Pca2_1 Hf0.5Zr0.5O2 (001) slab in vacuum (6 cation layers), polar axis c, Hf and Zr in alternate planes, at +1.5% biaxial strain, with 1 × (OH⁻ added on the positive face and H⁺ added on the negative face) per 27 Å² cell by one-shot HSE06 on r²SCAN+rVV10 orbitals and geometries (remark: this method missed its lab check; sensitive to the arrangement of H; the k-mesh can miss a band edge) → IP (bulk VBM, P⁺ surface) 7.64 eV, IE from the bulk valence band edge (P⁻ face) 7.29 eV